crystal, symmetry, system, theory, remark, effective mass of electrons [m0]
Sn₂Ge₃Se₄Te, Cm, -, DFT (r2SCAN), doubtful, 0.24
Zn₃Sn₅O₈, P4mm, -, rVV10, -, 0.85
BaGa₂Se₄, Cccm, -, TASK, -, 0.41
SrNiH₆, R3̄m, -, HSEsol+SOC, -, 0.40
CsKCd₂P₂, C2/m, -, DFT (r2SCAN), -, 0.08
LaH₂I, P3̄m1, -, rVV10, -, 1.04
Cd₂Zn₃Se₂Te₃, Cm, -, DFT (r2SCAN), -, 0.10
P₂S₃, Pmn2₁, "2D sheet, 3 layers", rVV10, -, 1.42
K₂PbSn₂Se₄, C2/m, -, DFT (PBEsol), doubtful, 0.26
SrRhO₆At, P312, -, DFT (r2SCAN), -, 1.63
BiSbSe₂Te, R3m, -, r2SCAN+D3(BJ), -, 0.13
In2Ga4TeS3Se2, Cm, -, optB88-vdW, -, 0.24
ScGaO3, C2/c, -, DFT (PBEsol), -, 0.48
Bi3Sb3S4Te5, P1, "sheet, 1 layer", r2SCAN+D3(BJ), -, 0.16
SrCuCo2F8, Cmmm, -, r2SCAN+rVV10, doubtful, 3.86
AgCd2BSe4, I-4, -, revTPSS, -, 0.08
Rb₂Ga₂Se₃S, P1, -, DFT (PBEsol), -, 0.26
InGa₂Al₂P₃Sb₂, C2, -, DFT (r2SCAN), doubtful, 0.16
B₄AsP₃, P4̄3m, -, MGGAC, -, 0.31
Mg₂Pb₆Te₅SSe₂, P1, -, DFT (r2SCAN), doubtful, 0.24
WTe₂, P6̄m2, "2D sheet, 2 layers", hybrid DFT (HSE06), -, 0.27
PbF₃, Fm3̄m, -, GLLB-SC, -, 0.54
Hf₃PtS₈, P2/m, -, r2SCAN+D3(BJ), -, 0.71
Sr₂SiF₈, C2/m, -, vdW-DF3-opt2, -, 0.56